Computed values

Task: estimate the DFT (r2SCAN) result for Mn impurity at the bcc-Mo Σ11(332)[11̄0] STGB (Mo substitutional site, 1.9 Å off the boundary plane, 1 solute/0.93 nm²) (remark: this method missed its lab check).
Answer: segregation energy from substitutional solution in bulk molybdenum (negative when the solute is bound) -0.25 eV

Task: estimate the r2SCAN+rVV10 result for an isolated C atom adsorbed on the basal plane of single-layer 1T-ZrS₂ (remark: not checked against measurements; the adatom is metastable, as it's lower once it enters or rearranges the surface).
Answer: ΔE_ads from the free atom (negative = exothermic) -3.869 eV

Task: estimate the HSE06 on r2SCAN geometries result for an H atom (neighbours In at 1.82 Å (which has 5 O), In at 1.99 Å (4 O); nearest O at 2.60 and 2.66 Å) at an O vacancy with one H 2.6 Å away (charge -1; as H on metal; the missing O was bonded to 3 In; the metals nearest to the vacant site are In at 1.9 Å, In at 2.2 Å, In at 2.3 Å, In at 2.9 Å and Zn at 3.2 Å) in amorphous In-Ga-Zn oxide (In:Ga:Zn = 10:1:1) (remark: such values missed their lab check, which had only other elements; a learned potential made the glass; it may ionize in a larger cell; metals trap two of the electrons, and in HSE06 such forms are almost never as stable as charge +1).
Answer: ²H quadrupole coupling constant C_Q 0.063 MHz and asymmetry ηQ of the quadrupole coupling tensor 0.23

Task: estimate the rev-vdW-DF2//r2SCAN+rVV10 result for the reaction 1/2 N2(g) → N(surface) on Rh(111) + 8.0 N/nm² (adsorbed on the bare surface) (0.75 nm² slab cell) (remark: r2SCAN+rVV10 missed its lab check; r2SCAN+rVV10's magnetism here may be an artefact).
Answer: ΔEr averaged over coverage from 0 to this value 0.00 eV and average ΔE of reaction over the coverage range from 5.4 per nm² to the present coverage 0.70 eV

Q: What does PBEsol + harmonic transition-state theory on rescaled r2SCAN geometries and vibrations give for an extra O atom in amorphous Ni60Nb40 (mean over cells, no tunneling) (remark: not checked against measurements; an unconverged hop may be higher; a most stable site has a host atom moved to another place, and a lower one may have been missed; for H in metallic glasses such barriers are mostly above the measured ones; a learned potential made the glass; may be off by several orders of magnitude)?
A: The lg(D/(m²·s⁻¹)) at 25 °C is -35.8, the lg(D/(m²·s⁻¹)) at 100 °C is -30.0 and the lg(D/(m²·s⁻¹)) at 400 °C is -19.6.

Task: estimate the PBEsol on HSE06 geometries result for a mercury substitutional on silicon (Hg_Si) in beta-Si₃N₄ (P6₃/m) (charge -3, spin 1/2, about Cs symmetry, nucleus: N with 3 Si at 1.74 to 1.79 Å, 2.61 Å from the atom with the most spin) (remark: this charge is never the stable one).
Answer: ¹⁴N isotropic hyperfine coupling constant 7.11 MHz, ¹⁴N anisotropic hyperfine constant b (A∥ = a + 2b) 4.43 MHz, CQ(¹⁴N) -1.82 MHz and Voronoi spin population of the atom 0.089 electrons

Task: estimate the hybrid DFT (HSE06) result for Re on Si's site in ZrSiO4 (I41/amd) (remark: a further charge may be stable; the carriers may be the host's own; a charge may not be stable).
Answer: minimum stable charge state -5 e

Task: estimate the DFT (r2SCAN) result for a pair made of a gallium substitutional on aluminum and the oxygen vacancy (Ga_Al–V_O) in sapphire (Al₂O₃) (defect charge of -2) (remark: such values missed their lab check, which had only other elements).
Answer: Al 2p binding energy shift relative to defect-free bulk in the initial-state approximation (single atom 3.9 Å from the defect centre) -1.21 eV